Formula; Symmetry; Functional; Result
hexagonal Ga3CoCe8; P6_3mc; DFT-r2SCAN; "μ0M 0.29 T; spin polarization at EF 53 %"
tetragonal Al5RhSc; P4/mmm; DFT-r2SCAN; "reflectivity (450 nm) 50 %; reflectivity (550 nm) 53 %; reflectivity (633 nm) 54 %; reflectivity (650 nm) 54 %"
Y8RuAl3; P63mc; DFT-r2SCAN; "dNN(Y–Ru) 2.78 Å; dNN(Y–Al) 3.01 Å"
orthorhombic Zn5Ni5Y2; Pmmm; DFT-r2SCAN; ρλ figure of merit along the worst transport axis 20.1 ×10⁻¹⁶ Ω m²
tetragonal GaPt4Ge; P4/mmm; DFT-r2SCAN; formation energy -0.52 eV/atom
orthorhombic CdHg2TeSe2; Cmc2_1; GW (G0W0 from HSE06); calculated E_gap 0.58 eV
monoclinic V2NpNa3Se6; C2/m; DFT-r2SCAN; "average Bader volume of Na 9.5 Å^3; average Bader volume of Np 20.1 Å^3; average Bader volume of V 11.6 Å^3; average Bader volume of Se 33.6 Å^3"
cubic Cs3Re4O16P3; P-43m; DFT-r2SCAN; "energy above the ground-state hull 49 meV per atom; cohesive energy Ec 5.41 eV/atom; theoretical density 5.44 g cm⁻³; ΔEf with SOC -2.019 eV/atom"